- TiN [Fm-3m], A step (close-packed, with a square microfacet) on the Ti-ended (111) surface, unreconstructed, one layer high, from the vicinal (335) surface with terraces 9.5 Å wide, lowest-energy edge termination in PBEsol at midway chemical potentials, whose least coordinated atom is N with 3 neighbours, with 1.3 more N atoms per period than the crystal and its terraces would have: GGA-PBEsol (remark: such dipoles came out smaller than the few measured ones) electric dipole moment of one repeat length of step (positive for work function change ΔΦ < 0) 0.330 D
- cubic Ir [Fm-3m, cubic], surface step with line direction [001] on the (110) plane, obtained from the unreconstructed stepped (650) surface with single-layer steps and 14.9 Å terraces: RPBE on rescaled PBEsol geometries (remark: rough, as it depends on the slab's thickness; such dipoles came out smaller than the few measured ones) electric dipole moment of one repeat length of step (positive for work function change ΔΦ < 0) 0.016 D